According to PET-OMat-S (machine-learned potential), MoCS (Cmc2<sub>1</sub>) has a compression modulus of 217 GPa.
According to r²SCAN, the Sc<sub>Ta</sub> defect in gamma-Ba<sub>4</sub>Ta<sub>2</sub>O<sub>9</sub> (P6<sub>3</sub>/m) (1 out of 4) has a calculated largest energy gap near the Fermi level of 4.311 eV and a calculated HOMO-LUMO gap of 0.000 eV.